LiOsGe₄ (#140) was studied in DFT (r2SCAN), where its bulk modulus K equals 104 GPa.

the (100) K₃Tb(PO₄)₂ surface (#11) was studied in DFT (r2SCAN) (remark: may be polar), where its specific surface energy equals 0.88 J/m².

Within r2SCAN with independent particles and HSE06's gap, where absorption reaches 1 per μm, Ba3Si2As4 (C2/c) (remark: by direct transitions alone, 0.29 eV above the indirect gap) is found to have an optical absorption edge taken at α = 1 μm⁻¹ of 1.62 eV.

Within hybrid DFT (HSE06), olivine-type LiScSiO₄ is found to have a theoretical electronic band gap of 6.65 eV.